Calculated properties

r2SCAN predicts that orthorhombic Zr3TaSi2 (space group Fmm2) has a D(E_F) of 0.41 per eV per atom. r2SCAN predicts that orthorhombic TaMoRhPt (space group Pmmm) has a D(E_F) of 0.44 per eV per atom. r2SCAN gives orthorhombic Au4SiBi (space group Cmcm) a D(E_F) of 0.30 per eV per atom. r2SCAN gives hexagonal Zr5Pb3As (space group P63/mcm) a D(E_F) of 0.44 per eV per atom.